Calculated properties

C3Br6 (P-1) by HSE06+D3(BJ) (remark: doubtful) => harmonic mean of the directional hole effective masses 2.045 m_0
C22Br14 (C2/m) by r2SCAN+rVV10 => electron effective mass m* 1.09 m_0